Simulation summary

r2SCAN+D3(BJ) run on MgMoF6 (space group C2/m, #12), 2D slab, thickness 1 layer finished: largest spin moment on one atom = 1.264 μB